Compound & Space group & System & Method & Remark & Activation energy of diffusion at a fixed vacancy concentration [eV] \\
\hline
niobium diboride & P6/mmm & vacancy-mediated migration of Co, on the Nb sublattice, in a pair with one Nb vacancy & RPBE on r2SCAN geometries & the same calculation in r2SCAN missed its lab check; an upper bound; a lower path may be missing & 4.61 \\
columbium carbide & Fm$\bar{3}$m & vacancy-mediated migration of Mo, on the Nb sublattice, in a pair with one Nb vacancy & optB86b-vdW on r2SCAN geometries & the same calculation in r2SCAN missed its lab check & 4.60 \\
tungsten silicide & I4/mmm & vacancy-mediated migration of Ag, on the W sublattice, in a pair with one W vacancy & optB86b-vdW on r2SCAN geometries & the same calculation in r2SCAN missed its lab check; may not be converged with the cell's size; an upper bound & 6.27 \\
tantalum(III) nitride & P$\bar{6}$m2 & vacancy-mediated migration of Al, on the Ta sublattice, in a pair with one Ta vacancy & RPBE on r2SCAN geometries & the same calculation in r2SCAN missed its lab check; a structure wasn't relaxed in its final electronic state & 2.67 \\